Simulation summary

* IrGaS [#31]: DFT (r2SCAN) enthalpy of formation -0.52 eV atom⁻¹
* Al2B3P5 [#44]: DFT (r2SCAN) average volume per atom 14.8 Å^3/atom
* CdZnGeSe4 [#82], [100] axis strained uniaxially by -1.2%: DFT (r2SCAN) εs 10.2
* Ta2Ga [#194]: DFT (LDA) enthalpy of formation -0.14 eV atom⁻¹